Mo1 S4 Sn1 (R3m); r2SCAN+rVV10 (remark: doubtful: the gap is so narrow that the bands may be inverted); conduction-band effective mass 0.55 mₑ
Cs1 F6 Fr1 Pb2 (Fm-3m), -2.4% (111) biaxial strain; DFT (PBEsol) (remark: without LO-TO splitting); highest Γ-point phonon frequency 428 cm^-1
Ir1 Si3 Ti2 (P4/mmm); r2SCAN meta-GGA; enthalpy of formation -0.49 eV/atom
Br6 Ge2 Sr1 (C2/m); DFT-LDA; computed band gap 2.35 eV
Ag1 Au1 Cu2 Si4 Sr2 (C222); MS1; mean atomic volume 18.5 Å³ per atom
Nb1 Ni1 (P4/mmm); DFT (PBEsol) (remark: without LO-TO splitting); highest Γ-point phonon frequency 241 cm^-1
YRbO2 (R-3m); HSE06 hybrid DFT; mean atomic volume 19.5 Å³ per atom
In3GaAs3Sb (Pmm2); PET-MAD-S 1.6 (machine-learned potential); lowest zone-centre optic mode frequency (negative when imaginary) 45.86 cm^-1
Al5 Co1 Sc1 (P4/mmm); DFT (PBEsol); average DOS within approximately ±0.2 eV of the Fermi level 0.319 states/eV per atom; Hill-averaged shear modulus G_H 76.42 GPa; Young's modulus (Voigt–Reuss–Hill average) 185.0 GPa; C11 217.2 GPa; C12 45.94 GPa; C13 54.50 GPa
As4 Cd2 Ge1 Sn1 (I-42m); DFT-LDA; average DOS within approximately ±0.2 eV of the Fermi level 0.105 states/eV per atom
Cd2 Ga1 Li1 Te4 (I-42m); rSCAN (remark: doubtful: it includes the strain energy of another functional's geometry); enthalpy of formation -0.65 eV/atom
Cs1 Rb1 S1 (P4/nmm); r2SCAN meta-GGA; conduction-band effective mass 0.37 mₑ
Ag4 Br5 Na1 (I4/mmm), -1.6% (001) biaxial strain; vdW-DF-C09; mean atomic volume 22.8 Å³ per atom
CCl4 (I-42m); DD-r2SCANH; computed minimum vertical band gap 8.800 eV
Ga2 La1 Sc1 (P4/mmm), -1% uniaxial strain parallel to [001]; r2SCAN meta-GGA; mean atomic volume 22.4 Å³ per atom
Al1 Ru7 (P-6m2); WC; average DOS within approximately ±0.2 eV of the Fermi level 0.779 states/eV per atom
MnSnF6 (P-1); evGW0@r2SCAN; computed band gap 5.43 eV
P1 Ru1 Sr1 (P4/nmm), -1.6% (001) biaxial strain; DFT (PBEsol); lowest zone-centre optic mode frequency (negative when imaginary) 85.71 cm^-1
Al1 Cr6 Ga1 N2 (Fm-3m); DFT (PBEsol); ν_VRH 0.290; polycrystalline longitudinal sound velocity 7.986 km/s; aggregate shear-wave velocity V_S 4.343 km/s; Debye temperature from elastic wave velocities 652.8 K
Ag1 Ta2 (P4/nmm), lattice fixed to that of Ta2Pd; r2SCAN meta-GGA (remark: without LO-TO splitting); highest Γ-point phonon frequency 192 cm^-1
SrZrTeO6 (P312); r2SCAN meta-GGA; low-frequency dielectric constant 11.2
Co1 Sn1 (Cmcm); DFT (PBEsol); average DOS within approximately ±0.4 eV of the Fermi level 1.098 states/eV per atom; largest normal-mode wavenumber at the simulation cell's Brillouin-zone center 250.0 cm^-1
Pb2 Sn1 Sr1 Te4 (P2/m); DFT (PBEsol) (remark: doubtful); hole effective mass m_h* harmonically averaged over directions 0.087 mₑ
FeCoPt2 (P4/mmm); vdW-DF-cx; magnetization M 1.35 μ_B/atom